Within DFT (r2SCAN), Sn2RuNiTa2 in #122 is found to have a shear modulus of 80.5 GPa, a Young's modulus of 209 GPa, a Poisson ratio of 0.30, a density of 11.3 g/cm³, a hydrostatic bulk modulus of 173 GPa and a universal anisotropy index of 0.00.
NiSrAsH in #129 was studied in DFT (r2SCAN), where its electrons per atom (filled shells, H 1s) equals 1.6 and its band centre from the Fermi level (filled shells, H 1s) equals -3.19 eV.